Computed values

| compound | system | theory | remark | excess stress per surface in the direction of the 5.25 Å cell edge (positive values tensile) [N/m] | half the slab's total excess 2D stress perpendicular to the 5.25 Å lattice vector (tensile positive) [N/m] | magnitude of the excess shear stress per face along the 5.25 Å cell edge [N/m] |
|---|---|---|---|---|---|---|
| Pca2_1 Hf0.5Zr0.5O2 (011) slab in vacuum (10 cation layers) | polar c axis, layer-by-layer Hf/Zr ordering, no adsorbates | r2SCAN+rVV10 | not checked against measurements; includes the effect of the field from its faces' net charge; it may have no barrier to the lower form; only metastable | -2.24 | 2.79 | 1.71 |